Q: What does rev-vdW-DF2 give for H2 adsorbed at 11.0 Cl nm⁻² precoverage on the Al-terminated γ-TiAl(110) surface (1.37 nm² surface supercell) (remark: this method missed its lab check on clean surfaces; the surface itself rearranges; the layer rearranges into a lower form than its reference; may include a further rebuilding of the surface; the layer is metastable)?
A: The adsorption energy, with more negative values meaning stronger binding is -0.06 eV and the coverage-induced change in adsorption energy from the clean surface (positive if weaker) is -0.01 eV.

Q: What does rev-vdW-DF2 give for MoO2Br2 adsorbed on a silicon-terminated Mo3Si(110) slab precovered with 11.8 oxygen atoms per nm² (1.35 nm² surface supercell) (remark: this method missed its lab check on clean surfaces; the surface itself rearranges; the layer rearranges into a higher form than its reference, and a lower one may exist; the layer has a lower arrangement that the search missed)?
A: The adsorption energy, with more negative values meaning stronger binding is -2.17 eV.